{"compound": "second saddle point on the aqueous H2O2 cleavage path of the Ge-O bond of Ge(OH)-OGeOH (cluster model of GeO) with the H2O2 O-O bond unbroken", "system": "3 further explicit waters, etchant at 1 mol/L, associative path; at this point: 3 H transfers", "method": "B3LYP-D4/C-PCM", "Ge-O bond distance (bond to the leaving group) [angstrom]": 1.957, "imaginary frequency (absolute value) [1/cm]": 673}
{"compound": "amorphous In-Ga-Zn oxide (In:Ga:Zn = 2:3:1)", "system": "In atom (bonded to 6 O at 2.15 to 2.27 Å), defect-free, quenched sample 5", "method": "r²SCAN with semicore states", "remark": "such values missed their lab check, which had only other elements; a learned potential made the glass", "nuclear quadrupole interaction constant C_Q(¹¹⁵In) [MHz]": -145}
{"compound": "amorphous In-Ga-Zn oxide (In:Ga:Zn = 2:1:3)", "system": "O atom (neighbours Ga at 1.88 Å (which has 4 O), In at 2.18 Å (5 O), In at 2.25 Å (4 O), In at 2.34 Å (5 O); 2.6 Å from the defect) at an O vacancy (charge 0; the missing O was bonded to 3 In; nearest metals In at 1.9 Å, In at 2.0 Å, In at 2.6 Å, Ga at 2.7 Å and Ga at 3.2 Å)", "method": "r²SCAN with a full core hole", "remark": "such values missed their lab check; a learned potential made the glass", "O K-edge absorption onset shift relative to the same atom without the defect [eV]": -0.28, "shift of the intensity-weighted mean energy of the O K-edge absorption vs. the same atom with the defect absent [eV]": -0.11}
{"compound": "Ni2Al3", "space_group": "P-3m1", "system": "B migration by the interstitial mechanism, at rest B takes a site of Ni and pushes that atom out, in the fastest direction, within the (001) plane, under 1 bar each of B2H6 and H2, as if the solution stayed dilute and no compound formed", "method": "r²SCAN+rVV10 + harmonic transition-state theory on rescaled r²SCAN geometries and vibrations", "remark": "not checked against measurements; the lowest interstitial has a host atom off its site, which may take a high barrier to reach; in the undisturbed crystal it would dissolve less, bind to vacancies more strongly and perhaps move faster; reaching this path from the most stable site may cost more", "common logarithm of the permeability coefficient in atoms per metre per second at 100 °C": -4.2, "common logarithm of the permeability coefficient in atoms per metre per second at 400 °C": 10.2}
{"compound": "the aqueous cleavage of the Si-C bond of SiF3-C(SiH3)3 (a cluster model of SiC or SiCO) by HF", "system": "3 further explicit waters, etchant at 1 mol/L, associative path", "method": "ωB97M-V/SMD//B3LYP-D4", "remark": "this method missed its lab check", "ΔE‡_elec(gas) contribution to ΔG‡ (25 °C) [kJ/mol]": 129.1, "ΔΔG‡_solv (continuum model, 25 °C) [kJ/mol]": -47.9, "ZPE correction to the activation free energy at 25 °C [kJ/mol]": 3.1, "ΔH‡_thermal (25 °C, excl. ZPE) [kJ/mol]": 3.5, "-TΔS term in the Gibbs free energy barrier at 25 °C [kJ/mol]": 42.4}
{"compound": "cubic ZnS", "system": "Si_Zn defect", "method": "r²SCAN with HSE06 band edges", "0–0 transition energy for hole capture starting from charge state 0 [eV]": 2.23, "lattice relaxation energy for hole capture by the 0 charge state [eV]": 1.33, "avg. phonon energy (h⁺ capture at q = 0) [meV]": 25, "lower bound on the electron–phonon coupling strength (Huang–Rhys S) for hole capture at defect charge 0": 53.9, "classical nonradiative hole-trapping barrier (defect charge 0 before capture) [eV]": 0.15, "emission bandwidth at 300 K for hole capture by a center of charge 0 [eV]": 0.64}
{"compound": "hexagonal Ti5Si3", "space_group": "P63/mcm, no. 193", "system": "Ca_Si defect, rich limits from the elemental reference phases or the onset of spontaneous vacancy formation, neglecting secondary compound phases", "method": "DFT-r2SCAN", "remark": "not checked against measurements", "defect formation energy of dissolved Ca, Ti-rich chemical potentials, bulk Ca reference [eV]": 4.09, "defect formation energy of dissolved Ca, Si-rich chemical potentials, bulk Ca reference [eV]": 6.26}
{"compound": "isolated Cl atom on a free-standing pristine graphene sheet", "method": "HSE06-D3(BJ) on r²SCAN+rVV10 geometries", "remark": "r2SCAN+rVV10 missed the one such barrier measured; bonds of the sheet break open; the atom probably desorbs more easily than it passes; partly strain, at r2SCAN+rVV10's lattice constant", "energy barrier for passing through the sheet from the landing site [eV]": 14.04}
{"compound": "clean titanium (0001) surface", "system": "ordered monolayer of the amine C4H11N (R-NH2 → RNH2*, R = butyl), areal density 5.39 nm⁻², 2-molecule supercell", "method": "rev-vdW-DF2", "remark": "not checked against measurements; r2SCAN+rVV10's magnetism here may be an artefact; without spin, though the layer may be magnetic", "monolayer formation energy per molecule from the uncoated substrate and the vapor (negative values favorable) [eV]": -1.24, "monolayer formation energy per unit area from the uncoated surface and the gas (negative if favourable) [eV/nm²]": -6.7}
{"compound": "reaction Ir(CH2CHCHCH2)(Cp)* → Ir(CH2CHCHCH)(Cp)* + H* on Ir(100)", "method": "r²SCAN+rVV10//rev-vdW-DF2", "remark": "this method puts whole depositions too far uphill", "ΔE_rxn (species adsorbed separately) [eV]": -4.10}
{"compound": "conversion of singlet octahedral [GaI2(H2O)4]⁺ to singlet trigonal bipyramidal [GaI2(H2O)3]⁺ in aqueous solution", "system": "water gained or lost referenced to the liquid", "method": "ωB97M-V/SMD//B3LYP-D4 with no outer waters", "remark": "not checked against measurements", "change in standard Gibbs free energy at 25 °C [kJ/mol]": -0.1}
{"compound": "cubic diamond (C)", "system": "S_C-Mg_C, charge -1, spin 1/2, about Cs symmetry, nucleus: S with 3 C at 1.71 to 1.84 Å and 1 Mg at 2.12 Å, part of the defect and with the most spin", "method": "DFT-HSE06", "remark": "this charge is never the stable one; probably depends on the cell's size; the sign means little, as η is near 1", "C_Q(³³S) [MHz]": -24.7, "nuclear quadrupole coupling asymmetry η": 0.95}
{"compound": "tetragonal HfSiO4", "space_group": "I41/amd, no. 141", "system": "H_i-Ti_Hf, most stable configuration of each charge state", "method": "DFT-HSE06", "remark": "not checked against measurements", "relaxation volume (charge state +1, electron reservoir at the VBM) [Å³]": -4.3, "defect relaxation volume in charge state +1 at E_F = E_CBM [Å³]": -0.3, "dE_f/dε_∥ ((001) biaxial strain, tension positive, charge state +1, E_F = E_VBM) [meV/%]": 88, "lowest slope of formation energy vs. tensile strain among defect orientations, uniaxial stress along [100], charge +1, Fermi level at the valence band maximum [meV/%]": -2, "maximum strain derivative of the defect formation energy over orientations, uniaxial tension along [100], charge state +1, Fermi level at the VBM [meV/%]": 86}
{"compound": "α-cristobalite SiO2(101) surface with 4.9 single silanol groups/nm²", "system": "reaction O-WF5* + tBuOH → O-WF4(OtBu)* + HF (co-reactant's ligand exchange; following O-H* + WF6 → O-WF5* + HF; the grafted W is bonded to one O of the surface), 1.63 nm² supercell", "method": "transition-state theory on rev-vdW-DF2//r²SCAN+rVV10", "remark": "r2SCAN+rVV10 missed its lab check on barriers; a higher saddle may lie on the way", "log10(k_f/s⁻¹) at 100 °C starting from the adsorbed pre-reaction complex": -1.5, "log10(k_f/s⁻¹) at 200 °C starting from the adsorbed pre-reaction complex": 1.3, "log10(k_f/s⁻¹) at 300 °C starting from the adsorbed pre-reaction complex": 3.2, "log10(k_f/s⁻¹) at 400 °C starting from the adsorbed pre-reaction complex": 4.5}
{"compound": "reaction Ni(EtCp)2* → Ni(cyclo[C(CHCH3)CHCHCHCH])(EtCp)* + H* on Al/Ni-terminated NiAl(110) precovered with 11.0 H per nm²", "system": "surface cell area 1.64 nm²", "method": "optB88-vdW//rev-vdW-DF2", "remark": "the same calculation in rev-vdW-DF2 missed its lab check on clean surfaces' barriers", "barrier height from the adsorbed reactant to the transition state [eV]": 1.14, "E_TS relative to the gas-phase reactant [eV]": 0.08, "change in apparent activation energy relative to the clean surface, both measured from the gas phase [eV]": 0.27}
{"compound": "hexagonal GeO2", "system": "Si_Ge defect, charge 0, C2 symmetry, local vibrational mode: the highest of 10", "method": "HSE06 at r²SCAN's lattice", "remark": "its lab check passed, but had no case like this; may lie within the host's longitudinal optical band", "harm. freq. [1/cm]": 1050}